Calculated properties

Q: What does rev-vdW-DF2 give for the band of the bend of SiH bonded to three Si (4 modes per cell) at the reacting site after the step Cl* + H* → HCl(g) (at two bonded surface atoms (Si-Cl and Si-H)) on otherwise H-covered Si(110) (1.3 nm² cell) (remark: the product may have lower forms)?
A: The intensity-weighted band centre (harmonic) is 603 1/cm.

Task: estimate the DFT-PBEsol result for the band of the scissor of NH2 bonded to Mo (one mode per cell) at the reacting site after the step N-MoCl4* + NH3 → N-MoCl3(NH2)* + HCl (earlier: MoCl5 binds at N-H and loses Cl as HCl; one surface proton had also moved) on β-phase Si3N4 (0001) surface with areal densities of 6.0 NH2/nm² and 6.0 NH/nm² (computational cell 1.5 nm² in area) (remark: such values missed their lab check in r2SCAN+rVV10; the product may have lower forms).
Answer: harmonic frequency 1440 1/cm

Q: What does r²SCAN+rVV10 give for the band of the antisymmetric Si-O stretch of O bonded to two Si (one mode per cell) at the reacting site after the step O-H* + SiCl4 → O-SiCl3* + HCl on a-SiO2 terminated by OH at an areal density of 4.1 nm⁻² (computational cell 1.5 nm² in area) (remark: such values missed their lab check in r2SCAN+rVV10; one small patch, and a learned potential made the glass; the product may have lower forms)?
A: The harmonic frequency is 1162 1/cm and the harmonic wavenumber with deuterium substituted for hydrogen is 1162 1/cm.